Calculated properties

r2SCAN gives Rh2Cu5(100) (C2/c) (11.4 Å thick film) a specific surface energy of 1.91 J m⁻².
PET-OMat-S (machine-learned potential) gives the (010) surface of Pb5SSe2Te2 (Immm) (9.3 Å film) a specific surface energy of 0.17 J m⁻².
N12 predicts that TiNbO4(100) (Pmma) (7.8 Å thick film) (remark: doubtful: it includes the strain energy of another functional's geometry) has a specific surface energy of 0.49 J m⁻².
SCAN+rVV10 gives the (010) surface of Cd3Hg2Se2Te3 (Cm) (9.0 Å film) (remark: doubtful: it includes the strain energy of another functional's geometry) a specific surface energy of 0.28 J m⁻².
HSE06 gives the (101) surface of Ta2NbAl2 (P4/mbm) (12.4 Å film) (remark: doubtful: it includes the strain energy of another functional's geometry) a specific surface energy of 2.67 J m⁻².
r2SCAN gives TiNb(110) (I4/mmm) (14.7 Å thick film) a specific surface energy of 2.04 J m⁻².
r2SCAN predicts that Y3Rh2PdIn3(10-10) (P-62m) (12.9 Å thick film) has a specific surface energy of 1.36 J m⁻².
PBEsol gives the (010) surface of Cd2HgS2Se (Imm2) (4.2 Å film) a specific surface energy of 0.27 J m⁻².
r²SCAN+SOC gives Pb3S2Se(100) (Immm) (8.4 Å thick film) (remark: doubtful: it includes the strain energy of another functional's geometry) a specific surface energy of 0.24 J m⁻².
PET-OMat-S (machine-learned potential) gives MoNi2Zn(110) (P4/mmm) (9.3 Å thick film) a specific surface energy of 2.21 J m⁻².
PET-OMat-S (machine-learned potential) predicts that Fe3CoPtNi(110) (P4mm) (3.7 Å thick film) has a specific surface energy of 2.18 J m⁻².
PBEsol predicts that K2Li2SnTe4(110) (Fmm2) (13.0 Å thick film) has a specific surface energy of 0.25 J m⁻².
PBEsol predicts that sodium nickel oxide(100) (Pmmn) (11.2 Å thick film) (remark: doubtful) has a specific surface energy of 2.08 J m⁻².
HSE06 gives VRhNiZn(110) (P4mm) (3.8 Å thick film) (remark: doubtful: it includes the strain energy of another functional's geometry) a specific surface energy of 2.00 J m⁻².
MACE-MPA-0 (machine-learned potential) predicts that the (10-10) surface of TaMnGe (P-62m) (5.6 Å film) has a specific surface energy of 2.09 J m⁻².
SG4 gives Ru3PtGeSi3(110) (P4mm) (10.6 Å thick film) (remark: doubtful: it includes the strain energy of another functional's geometry) a specific surface energy of 1.28 J m⁻².
r²SCAN+D3(BJ) gives the (11-20) surface of MgSc2O (R3m) (8.0 Å film) a specific surface energy of 1.39 J m⁻².
r2SCAN predicts that tetragonal pentavanadium trisilicide(101) (4.2 Å thick film) has a specific surface energy of 2.42 J m⁻².
r²SCAN+SOC gives Ta2WMo6(001) (C2/m) (9.8 Å thick film) (remark: doubtful: it includes the strain energy of another functional's geometry) a specific surface energy of 3.39 J m⁻².
PBEsol+D3(BJ) predicts that SrCl4(100) (P-1) (10.2 Å thick film) (remark: doubtful: it includes the strain energy of another functional's geometry) has a specific surface energy of 0.27 J m⁻².
MACE-MPA-0 (machine-learned potential) predicts that YZr4Ru5(110) (P4/mmm) (4.6 Å thick film) has a specific surface energy of 1.69 J m⁻².
PET-OMAD-S (machine-learned potential) predicts that Mo2P3As(010) (Cm) (7.9 Å thick film) has a specific surface energy of 2.25 J m⁻².
r2SCAN gives Ca2AgCu2(100) (C2/c) (14.2 Å thick film) a specific surface energy of 0.81 J m⁻².
PET-OMat-S (machine-learned potential) predicts that the (001) surface of MgBi2O6 (P42/mnm) (19.6 Å film) has a specific surface energy of 1.51 J m⁻².